DFT results

Compound  Symmetry  System  Theory  Remark  Result
AgBa₅(110)  P4/mmm, no. 123  film thickness 11.7 Å  r2SCAN+SOC  -  density of states within about 0.2 eV of the Fermi energy 1.366 states/eV per atom
TlNdS₂  R3̄m, no. 166  -  PBEsol+SOC  -  density of states within about 0.2 eV of the Fermi energy 1.450 states/eV per atom; largest local magnetic moment (spin contribution) 2.867 Bohr magnetons; largest orbital moment magnitude on any atom 1.954 Bohr magnetons
B20 GaPd(001)  -  film thickness 12.2 Å  HSE06  -  density of states within about 0.2 eV of the Fermi energy 0.218 states/eV per atom
Sn₃NiRh₂La₃(101̄0)  P6̄2m, no. 189  film thickness 6.5 Å  LDA  -  density of states within about 0.2 eV of the Fermi energy 0.658 states/eV per atom
TiScN(100)  Pnma, no. 62  film thickness 10.6 Å  PBEsol  doubtful: the cells may differ in a second way, such as a distortion that only some of them made, so their differences needn't come from the stated change  density of states within about 0.2 eV of the Fermi energy 0.861 states/eV per atom
PtAg  P-3m1  -  r2SCAN+SOC  -  density of states within about 0.2 eV of the Fermi energy 0.547 states/eV per atom; Fermi velocity averaged over the Fermi surface 6.026 10⁵ m/s
Zn₈Cu  I4/mmm, no. 139  -  r2SCAN  -  density of states within about 0.2 eV of the Fermi energy 0.309 states/eV per atom
PtIr₂(100)  I4/mmm, no. 139  film thickness 6.8 Å  HSEsol+SOC  -  density of states within about 0.2 eV of the Fermi energy 0.927 states/eV per atom